DFT results

Ta2SnPbS4 (P-3m1), 1 + 1 superlattice | DFT (PBE) | DOS within ~0.4 eV of EF: 0.295 states/eV per atom
Sb2SeTe2, 2D form | DFT-LDA (remark: doubtful) | electron affinity: 4.4 eV
ScLuO3 (P3m1) | MACE-MPA-0 (machine-learned potential) | volume: 12 A^3/atom
tungsten(IV) sulfide (WS2), 2D form, two layers, parallel, S over W | PBE+D3(BJ) (remark: doubtful) | electron affinity: 3.9 eV
SrNaHg2 (Fm-3m) | r2SCAN meta-GGA | volume: 28 A^3/atom
CoNiSi4 (R-3m) | r2SCAN meta-GGA | heat of formation: -0.4 eV per atom
germanium carbide (GeC), 2D form | LDA (VWN) | computed minimum vertical band gap: 2.044 eV
FeB-type titanium monosilicide (Pnma) | r2SCAN meta-GGA (remark: doubtful: the average over energy may be far from the value at the Fermi level itself, and can even change the other way) | DOS within ~0.4 eV of EF: 0.352 states/eV per atom
Ru4Ir2CoNi (P4/mmm), 1 + 1 superlattice | DFT (PBE) | DOS within ~0.4 eV of EF: 1.339 states/eV per atom
MnFe3Pt2Ni2 (Amm2) | DFT (PBE) (remark: doubtful: it includes the strain energy of another functional's geometry) | heat of formation: -0.1 eV per atom
Ca2ScReO6 (Fm-3m) | DFT (PBEsol) | volume: 12 A^3/atom
Cd2TeSe (P63mc) | r2SCAN meta-GGA | density: 5.594 g/cm3 | avg. NN distance rNN: 2.704 Å | lattice parameter a: 4.488 Å | length of lattice vector c: 14.68 Å | average distance from Te to its 4 nearest neighbors: 2.809 Å